First-principles data

compound & space group & case & theory & remark & result \\
\hline
Zn3ScN3 & R-3 & - & r2SCAN & - & net magnetic moment μ 0.00 μB per atom \\
W6B & C2/m, no. 12 & - & r2SCAN & - & E_f -0.08 eV atom⁻¹ \\
Ca2In2O5 & Cmcm, no. 63 & spin-paired calculation & r2SCAN & - & volume 13.1 A^3/atom \\
Ga5TiO4 & P-3m1, no. 164 & - & r2SCAN & the magnetic order is undecided & net magnetic moment μ 0.00 μB per atom \\
Hf3Si5 & P-62m, no. 189 & - & r2SCAN & - & volume 16.2 A^3/atom \\
CuVO3 & R3c & (21-31) surface & r2SCAN & may be polar & E_surf 0.69 J/m2 \\
In4Ga3P3Se6 & F222, no. 22 & - & r2SCAN+rVV10 & - & shear modulus μ 26 GPa; E-modulus 66 GPa \\
BiCrBPTe6 & P1 & - & r2SCAN+rVV10 & - & calculated density 5.83 g/cc; decomposition energy (negative if stable) 217 meV/atom; energy of cohesion 3.18 eV atom⁻¹; total DOS at the Fermi energy 0.02 per eV per atom \\
Ho8Ir24B5 & Pm-3m, no. 221 & plane: (1 1 1), along: 1 1 -2 & r2SCAN & - & τ_ideal 13.5 GPa; shear strain γ at the maximum of the stress–strain curve 18 % \\
ScAs3Se6 & P2/m, no. 10 & - & r2SCAN+rVV10 & - & net magnetic moment μ 0.00 μB per atom \\
Li2CdSnGe & Imma & (013) surface & r2SCAN & - & E_vac − EF 3.61 eV \\
La2Pu3 & I4/mmm & - & r2SCAN+rVV10 & - & maximum local magnetic moment 5.09 μ_B; saturation magnetization 0.47 T; magnitude of the spin polarisation P at the Fermi energy 18 %; energy advantage of parallel spin alignment over the best alternative arrangement -95 meV per magnetic atom \\
NaBeNi4Al6O18 & P2_1/m, no. 11 & - & r2SCAN & - & E_f -2.27 eV atom⁻¹ \\
In3Ti2N5 & P3, no. 143 & - & r2SCAN & - & calculated density 6.26 g/cc; decomposition energy (negative if stable) 90 meV/atom; energy of cohesion 4.81 eV atom⁻¹; total DOS at the Fermi energy 0.19 per eV per atom \\
In2Ti2O7 & C2/m, no. 12 & - & r2SCAN & - & shear modulus μ 46 GPa; E-modulus 124 GPa \\
ZnNi2GeO5 & C2/m, no. 12 & - & r2SCAN+U & - & net magnetic moment μ 0.00 μB per atom \\